Crystal, Symmetry, System, Theory, Result
KGe3P3, "Pmc21, no. 26", "+2.4% (001) biaxial strain, out-of-plane dimension fixed", DFT-LDA, E_strained − E_unstrained 6.781 meV per atom; mean in-plane stress (negative in compression) 1.909 GPa
CdHgTe2, Pmc21, +1.2% uniaxial strain along [100], PET-OMAD-S (machine-learned potential), E_strained − E_unstrained 0.497 meV per atom; axial stress under uniaxial loading (tensile positive) 0.387 GPa